Computed values

Crystal  Case  Method  Mean distance from Be to 3 As neighbours (for the defect's Be, 64-site cell, one k-point) [Å]
zinc blende GaAs  beryllium substitutional on gallium paired with a tellurium substitutional on arsenic, charge state 0, C_3v symmetry  PBEsol at r2SCAN's lattice  2.257